Simulation summary

compound, system, functional, result
gaseous B(NH2), name: amidoboron, ωB97X-D3(BJ), internuclear separation R(B–N) 1.376 Å
the second transition state in the aqueous cleavage of the B-N bond of B(OH)2-NHBH2 (a cluster model of boron nitride) by acid hydrolysis with H3O⁺, "3 further explicit waters, etchant at 1 mol/L, associative path; at this point: H transfer", B3LYP-D4/C-PCM, B-N bond distance (bond to the leaving group) 1.564 Å; imaginary frequency magnitude 1006 1/cm
first reaction intermediate formed when the OH⁻ ion cleaves the B-N bond of B(OH)2-NHSiH3 (a model cluster for SiBN) in aqueous solution, "3 further explicit waters, etchant at 1 mol/L, associative path; at this point: adduct", B3LYP-D4/C-PCM, B-N bond distance (bond to the leaving group) 1.544 Å
gaseous [B(NH2)3]2, -, PBE0-D3(BJ), B-N bond length (central atom to ligand) 1.424 Å; intrinsic atomic orbital charge on the central B 0.45 e; Bader charge of the central B atom 2.28 e; distance between the two central atoms 4.329 Å
third intermediate in the aqueous cleavage of the B-N bond of B(OH)2-NHB(NH2)2 (a cluster model of boron nitride) by F⁻, "3 further explicit waters, etchant at 1 mol/L, associative path; at this point: adduct", B3LYP-D4/C-PCM, B-N bond distance (bond to the leaving group) 1.686 Å; B-F bond length (entering group) 1.463 Å; angle between the newly bound group and the leaving group at the reaction center 100 deg
the first intermediate in the aqueous cleavage of the B-N bond of B(OH)2-NHSiH3 (a cluster model of SiBN) by water, "3 further explicit waters, in pure water, associative path; at this point: adduct", B3LYP-D4/C-PCM, B-N bond distance (bond to the leaving group) 1.514 Å
first transition state in the aqueous cleavage of the B-N bond of B(OH)2-NHB(NH2)2 (a cluster model of boron nitride) by F⁻, "3 further explicit waters, etchant at 1 mol/L, associative path; at this point: B-F forms", B3LYP-D4/C-PCM, "B-N bond distance (bond to the leaving group) 1.457 Å; imaginary frequency magnitude 245 1/cm; B-F distance (forming bond) 1.963 Å; ∠(forming bond, bond to LG) 103 deg"
an intermediate of the gas-phase ligand exchange Ru(Me-amd)2(CO)2 + BH3 → RuH(Me-amd)(CO)2 + BH2N(C(CH3)(NCH3))(CH3), "singlet, with both the old and the new bonds; Me-amd: N,N'-dimethylacetamidinate", ωB97X-D3(BJ), B–N distance (bond formed in the reaction) 1.55 Å; Mayer bond order of the B–N bond formed in the reaction 0.83